Simulation summary

Within SevenNet-l3i5 (machine-learned potential), BBe₂F₂LiO₃ (R32, no. 155) is found to have a lowest optical phonon at the zone centre (negative if imaginary) of -260.9 cm⁻¹.
Al4P3Sb (Amm2) was studied in DFT-PBE, where its lowest optical phonon at the zone centre (negative if imaginary) equals 62.01 cm⁻¹.